First-principles data

With DFT (PBE), we obtain for Pb2ZrTiO6 (Pmm2) (started as Pm) (remark: doubtful: it includes the strain energy of another functional's geometry) a relative energy E_rel (reference: Pmm2 structure) of -0.20 meV atom⁻¹.
With DFT (PBE), we obtain for CuZn2Te3 (P3m1) (at 2 GPa) a N(E) within ~0.2 eV of E_F of 0.376 states/eV per atom.
Calculations on NiY2SnS6 (P-6m2) with PW91 yield a theoretical band-gap energy of 0.00 eV.
Calculations on Pb3SeTe2 (C2/m) with HSEsol yield a theoretical band-gap energy of 0.98 eV.
Calculations on YAlBN3 (P3m1) with PET-OMat-S (machine-learned potential) yield a frequency of the lowest Γ-point optical mode (negative values denote imaginary frequencies) of -174.9 cm⁻¹.
Calculations on ZrMoN2 (P-6m2) (+1% biaxial strain parallel to (0001)) with SevenNet-l3i5 (machine-learned potential) yield an energy difference ΔE with respect to the unstrained lattice of 3.340 meV atom⁻¹ and an average in-plane stress (tensile positive) of 4.574 GPa.
Calculations on Zr8CN7 (C2/m) with DFT (PBE) yield a shortest Zr–neighbor distance in the first coordination shell of 2.290 Å and a maximum first-shell bond length around zirconium of 2.333 Å.
With PBE0, we obtain for Hf3GeO8 (P-43m) a theoretical band-gap energy of 6.75 eV.
With DFT (PBEsol), we obtain for TaInS2 (P-6m2) a mean atomic volume of 20.3 A^3/atom.
Calculations on MnFeNi2 (Imm2) (+1% biaxial strain parallel to (001)) with DFT (PBEsol) yield a maximum first-shell bond length around manganese of 2.495 Å and an ε_⊥ (normal to the (001) plane) of -1.062 %.
With DFT (PBEsol), we obtain for cubic SrZrO3 (remark: without LO-TO splitting) a highest Γ-point phonon frequency of 570 cm⁻¹.
With DFT-LDA, we obtain for GeSi2 (C2/c) a theoretical band-gap energy of 0.32 eV.
With DFT (r2SCAN), we obtain for CaBAs (C2/m) a mean atomic volume of 21.5 A^3/atom.
With DFT-LDA, we obtain for NaZnP (P4/nmm) ([001] axis strained uniaxially by -3%) a theoretical band-gap energy of 0.60 eV.
Calculations on WNbIrPt (Pmm2) (on the lattice of WMoIrPt) with revPBE yield a N(E) within ~0.2 eV of E_F of 0.671 states/eV per atom and a ⟨v_F⟩ of 4.536 10⁵ m/s.
With DFT (PBE), we obtain for ordered Sn0.25Si0.75O2 (Immm) a mean atomic volume of 9.2 A^3/atom.